Calculated properties

r2SCAN+rVV10 gives Sc6TaNbO2 (Fm-3m) a DOS within ~0.2 eV of E_F of 1.237 states/eV per atom.
HSE03 gives Cu3Se2 (R32) a DOS within ~0.2 eV of E_F of 0.702 states/eV per atom.
LDA+SOC gives NbTiMo₂Si₄ (Pm, #6) a DOS within ~0.2 eV of E_F of 0.582 states/eV per atom.
HSE06 gives YPd₂Al₃ (P6/mmm, #191) (lattice fixed to that of YCu₂Al₃) a DOS within ~0.2 eV of E_F of 0.351 states/eV per atom.